- Al (Fm-3m), B step (close-packed, with a triangular microfacet) on the (111) surface, unreconstructed, one layer high, from the vicinal (553) surface with terraces 10.7 Å wide: r2SCAN+rVV10 on rescaled PBEsol geometries (remark: such dipoles came out smaller than the few measured ones) step dipole moment per period (positive if it lowers the work function) 0.004 D
- cobalt disilicide, B-steps, running along a close-packed direction with triangular microfacets, on the (111) surface, CaF₂ structure, non-reconstructed, from vicinal (553) with monolayer steps separated by 14.1 Å terraces, complete Si–Co–Si sandwich on top, step-edge termination with the third lowest PBEsol energy midway between the Si-rich and Co-rich limits, fewest neighbors on Co (4), 1 fewer Si per edge repeat than bulk and terraces account for: r2SCAN+rVV10 on rescaled PBEsol geometries (remark: run without spin, though a magnetic state lies lower; such dipoles came out smaller than the few measured ones) step dipole moment per period (positive if it lowers the work function) 0.579 D
- ruthenium aluminide (Pm3̄m, no. 221), ledge along [11̄0] on the (110)-oriented surface, unreconstructed single-layer step, vicinal (3 3 1̄) surface, terrace width 8.9 Å, second most stable edge termination in PBEsol at mid-range chemical potentials, lowest-coordinated atom Ru (CN 7), deficit of 0.5 Al atoms per period relative to bulk and terraces: RPBE on rescaled PBEsol geometries (remark: such dipoles came out smaller than the few measured ones) step dipole moment per period (positive if it lowers the work function) 0.001 D
- copper (Fm3̄m, no. 225), ledge along [001] on the (110)-oriented surface, one atomic layer in height, derived from (210) without reconstruction, steps separated by terraces of width 3.8 Å: PBEsol (remark: such dipoles came out smaller than the few measured ones) step dipole moment per period (positive if it lowers the work function) 0.031 D